reactant adduct in the vapor-phase protolysis step Sn(CH3O)2(CH3)2 + CH3OH → Sn(CH3O)3(CH3) + CH4, in the singlet electronic state
functional: ωB97X-D3(BJ)
entropy at 298 K and 1 bar relative to the separated reactants: -160.1 J/(mol K)
total Hirshfeld charge on the first reactant's atoms: -0.03 e